Computed values

GGA-PBE gives As1 Bi1 Rb6 in P4/mmm (pressurized to 4.5 GPa) a relative volume change of -22.08 %.
GW (G₀W₀@PBE) predicts that double perovskite Sr2AlSbO6 has a calculated minimum direct band gap of 3.849 eV.